ωB97M-V/SMD//B3LYP-D4 with no outer waters run on aqueous [Ti(SO4)(H2O)5]²⁺, pentagonal bipyramidal, singlet, ligand bound by 2 sulfuryl O; ligand, in any protonation state: sulfate finished: lowest Wiberg bond order from Ti to the ligand's sulfuryl O = 0.68, highest Wiberg bond order from Ti to the ligand's sulfuryl O = 0.70, lowest Wiberg bond order from Ti to water = 0.38, highest Wiberg bond order from Ti to water = 0.49